Simulation summary

Calculations on Ga3NAs2 in I-4m2 with DFT-PBEsol yield a volume of 18.3 Å³/atom.